formula & symmetry & case & functional & remark & result \\
\hline
tetragonal Fe₇Pt₂Ni₅ & P4/mmm & - & LDA & - & D(E) averaged from about 0.4 eV below to about 0.4 eV above E_F 0.985 states/eV per atom; DOS spin polarization near E_F -28.01 %; largest local magnetic moment (spin contribution) 2.531 μB \\
orthorhombic Co₆HfTiNbSi₆ & Fmm2 & - & r2SCAN & - & D(E) averaged from about 0.4 eV below to about 0.4 eV above E_F 0.495 states/eV per atom \\
trigonal Cr₄ZrSe₈ & P-3m1 & +2.25% biaxial strain parallel to (0001) & r2SCAN & - & D(E) averaged from about 0.4 eV below to about 0.4 eV above E_F 0.295 states/eV per atom; DOS spin polarization near E_F 57.83 %; largest local magnetic moment (spin contribution) 2.842 μB \\
monoclinic Pb₅Si₄C₃ & Pm & at 2 gigapascals & mTASK & - & D(E) averaged from about 0.4 eV below to about 0.4 eV above E_F 0.195 states/eV per atom \\
monoclinic TaMoRu₂Ni₂Si₆ & Cm & uniaxial strain ε = +3% along [001] & r2SCAN & - & D(E) averaged from about 0.4 eV below to about 0.4 eV above E_F 0.344 states/eV per atom; strain energy 3.370 meV atom⁻¹; uniaxial stress (+ tensile, − compressive) 2.768 GPa \\
triclinic Co₂PdSe₄ & P1 & P1 ordered phase & HSEsol & - & D(E) averaged from about 0.4 eV below to about 0.4 eV above E_F 0.280 states/eV per atom \\
tetragonal Ir₃CuAl₄ & P4/mmm & - & WC & - & D(E) averaged from about 0.4 eV below to about 0.4 eV above E_F 0.223 states/eV per atom \\
C4N5Te3 & P-1 & - & r²SCAN+D3(BJ)-ATM+SOC & - & D(E) averaged from about 0.4 eV below to about 0.4 eV above E_F 0.191 states/eV per atom \\
SrCoIn & Pnma & - & PBEsol & - & D(E) averaged from about 0.4 eV below to about 0.4 eV above E_F 1.089 states/eV per atom; G_H 22.71 GPa; polycrystalline Young's modulus (Hill) 60.22 GPa; Hill-averaged Poisson ratio 0.326; longitudinal wave velocity of the polycrystalline aggregate 3.662 km/s; S-wave velocity of the polycrystalline material 1.861 km/s \\
ZrMo3Se2Te6 & P3m1 & - & BEEF-vdW & - & D(E) averaged from about 0.4 eV below to about 0.4 eV above E_F 0.324 states/eV per atom \\
Hf2Nb2WC5 & R3m & R3m order with 20% unlike pairs & PBEsol & - & D(E) averaged from about 0.4 eV below to about 0.4 eV above E_F 0.288 states/eV per atom \\
tetragonal Mg₅CoNi₂O₈ & P4/mmm & - & OFR2 & not the ground state & D(E) averaged from about 0.4 eV below to about 0.4 eV above E_F 0.246 states/eV per atom; DOS spin polarization near E_F -46.17 %; largest local magnetic moment (spin contribution) 2.080 μB \\
CaZnTi4O8 & Amm2 & - & BEEF-vdW & - & D(E) averaged from about 0.4 eV below to about 0.4 eV above E_F 0.464 states/eV per atom \\
tetragonal Sc₃IrRhPb & P4mm & - & LAK & - & D(E) averaged from about 0.4 eV below to about 0.4 eV above E_F 0.463 states/eV per atom \\
CrRuIrGa & R3m & +1% uniaxial strain along [1-100] & r2SCAN & doubtful: the average over energy may be far from the value at the Fermi level itself, and can even change the other way & D(E) averaged from about 0.4 eV below to about 0.4 eV above E_F 0.278 states/eV per atom \\
orthorhombic MgNi₂ & Pnma & - & BEEF-vdW & - & D(E) averaged from about 0.4 eV below to about 0.4 eV above E_F 1.128 states/eV per atom \\